Computed values

Compound	Theory	Remark	Reaction energy (each species adsorbed separately) [eV]
Al(CH₃)₃* + MoCl₅* → Al(CH₃)₃Cl* + MoCl₄* on Mo(110)	rev-vdW-DF2	this method puts whole depositions too far uphill; a pose with a barely broken bond is lower	-0.16
CH₃CH₂C(ads) → CH₃CHC(ads) + H(ads) on the Ru(101̄1) surface	rev-vdW-DF2	not checked against measurements	-0.02